[rSCAN] Na2TaO3 (C2/m, No. 12): mean electron effective mass = 2.15 m_e
[rev-vdW-DF2] HfPtS4 (P2/m, No. 10): mean electron effective mass = 0.42 m_e
[PBE+D3(BJ)] Al2O3 (R-3, No. 148), +1% uniaxial strain along [0001]: mean electron effective mass = 0.39 m_e
[PBE] wolframite-type InNbO4, +1.8% shear strain between [001] and [010]: mean electron effective mass = 1.14 m_e
[LDA] SrPbZrTiO6 (I-4, No. 82) (remark: doubtful): mean electron effective mass = 0.76 m_e
[PBE] Hf2ZrTiS8 (P-42m, No. 111), at 10 GPa (remark: doubtful): mean electron effective mass = 0.24 m_e
[PBE] HfSiC2 (R3m, No. 160) (remark: doubtful): mean electron effective mass = 0.44 m_e
[LDA] B3N2P (Imm2), -0.8% uniaxial strain along [100]: mean electron effective mass = 0.28 m_e
[PBE+D4] AlInGa4P4As2 (Cm, No. 8), -1% biaxial strain in the (100) plane (remark: doubtful): mean electron effective mass = 0.11 m_e
[r2SCAN] BaPbTi2O6 (Pmm2, No. 25), -3% biaxial strain in the (100) plane (remark: doubtful: it relaxed to a cell whose proportions differ from the given one's by over 8%): mean electron effective mass = 0.72 m_e
[LAK] La2YAl3O9 (P4/mmm), +0.75% biaxial strain in the (001) plane: mean electron effective mass = 0.54 m_e
[PBE] AuLi7O4 (R-3m, No. 166), at 8 GPa: mean electron effective mass = 1.11 m_e
[r²SCAN+rVV10] Sn2SSe (Amm2), on the lattice of Pb2SSe (remark: doubtful): mean electron effective mass = 0.17 m_e
[TPSS] CdSnSi2O6 (C2/c, No. 15), +2.4% biaxial strain in the (001) plane, other dimensions held: mean electron effective mass = 1.70 m_e
[PBEsol] MgSn3O4 (Amm2): mean electron effective mass = 0.25 m_e
[PBE] Li2TaNbO6 (C2, No. 5), +1.5% biaxial strain in the (001) plane, other dimensions held (remark: doubtful): mean electron effective mass = 3.36 m_e